- C19H16O2 (P-1): r2SCAN+rVV10 shifted to the HSE06 gap refractive index at long wavelengths 1.80, electronic permittivity 3.22, refractive index at 589 nm 1.85, birefringence at long wavelengths 0.232, birefringence at 589 nm 0.297, Abbe number 17
- BaMo2O4(PO4)2 (P2_1/c): r2SCAN shifted to the HSE06 gap refractive index at long wavelengths 1.92, electronic permittivity 3.67, refractive index at 589 nm 1.96, birefringence at long wavelengths 0.141, birefringence at 589 nm 0.150, Abbe number 28
- Rb2Cd2SeS2 (C2/m): r2SCAN+rVV10 shifted to the HSE06 gap refractive index at long wavelengths 2.13, electronic permittivity 4.54, refractive index at 589 nm 2.28, birefringence at long wavelengths 0.193, birefringence at 589 nm 0.267, onset of direct absorption at 1 per μm 2.15 eV
- Hf2Pt2GaBi (I-42d): r2SCAN shifted to the HSE06 gap + SOC refractive index at long wavelengths 4.09, electronic permittivity 16.8, refractive index at 589 nm 5.23, birefringence at long wavelengths 0.004, birefringence at 589 nm 0.093, onset of direct absorption at 1 per μm 1.35 eV